{"compound": "NiRu2B2", "space_group": "P4/mbm, #127", "system": "nickel-site aluminum (AlNi), on 1 of 8 sublattice sites", "method": "DFT (PBEsol)", "substitutional energy [eV]": -0.14}
{"compound": "Ga2Rh2Ge", "space_group": "P-3m1, #164", "system": "gallium-site silicon (SiGa), on 1 of 12 sublattice sites", "method": "r2SCAN+SOC", "remark": "doubtful: it includes the strain energy of another functional's geometry", "substitutional energy [eV]": -0.05}
{"compound": "Pt2TaSe6", "space_group": "P-3m1, #164", "system": "tantalum-site vanadium, on 1 of 4 sublattice sites", "method": "rVV10", "substitutional energy [eV]": -0.14}
{"compound": "Sn3Nb10Ta2As", "space_group": "Pmmm, #47", "system": "tin-site lead (PbSn) (next to 10 Nb and 2 Ta), on 1 of 6 sublattice sites", "method": "PET-MAD-S 1.6 (machine-learned potential)", "substitutional energy [eV]": 1.02}
{"compound": "IrTi2Ge2", "space_group": "C2/m, #12", "system": "germanium-site antimony (SbGe) (4-fold site), on 1 of 12 sublattice sites", "method": "MS1", "remark": "doubtful: it includes the strain energy of another functional's geometry", "substitutional energy [eV]": 1.14}
{"compound": "Al3PtTaTi", "space_group": "Amm2, #38", "system": "platinum-site gold (AuPt), on 1 of 6 sublattice sites", "method": "MACE-MPA-0 (machine-learned potential)", "substitutional energy [eV]": 0.98}
{"compound": "Ga7MgBa2", "space_group": "P-4m2, #115", "system": "magnesium-site silver (AgMg), on 1 of 4 sublattice sites", "method": "r2SCAN+D3(BJ)", "substitutional energy [eV]": 0.34}
{"compound": "α-PbO2-type SnO2", "space_group": "Pbcn", "system": "Y substituting for Sn, 1 in 8", "method": "DFT (PBEsol)", "substitutional energy [eV]": -2.54}